First-principles data

According to HISS, the (100) NiRu₄Si₅ surface [C2/m] (5.9 Å film) has a computed band gap E_g of 0.00 eV.